crystal & symmetry & system & functional & remark & result \\
\hline
La6AlTe2 & P-62m & (10-10) surface, 14.9 Å film & HISS & doubtful: it includes the strain energy of another functional's geometry & surface energy σ 0.57 J/m² \\
monoclinic Fr2Na3I5 & No. 12 & (010)-oriented surface, 4.9-Å-thick slab & r2SCAN & - & surface energy σ 0.13 J/m² \\
LiTiTe2 & P-3m1 & (10-10) surface, 10.1 Å film & LDA & doubtful: it includes the strain energy of another functional's geometry & surface energy σ 0.56 J/m² \\
tetragonal TaSn2 & No. 140 & (101)-oriented surface, 10.8-Å-thick slab & PBEsol & - & density of states N(E) averaged over approximately EF ± 0.2 eV 0.604 states/eV per atom \\
monoclinic Ru4NiSi5 & No. 12 & (100)-oriented surface, 11.7-Å-thick slab & HSE06 & - & computed band gap Eg 0.00 eV \\
FeF2 & C2/m & (110) surface, 3.7 Å film & PBEsol & not the ground state & ionization energy 4.99 eV \\
cubic RhPtGe & No. 216 & Co_Rh center, 1 out of 8 & r2SCAN & - & density of states N(E) averaged over approximately EF ± 0.4 eV 0.376 states/eV per atom \\
MgPd3Cu2 & - & (10-10) film, about 7 Å thick ({211} on the underlying cubic axes), with Ag for the outermost Cu & HSE06 & - & computed band gap Eg 0.00 eV \\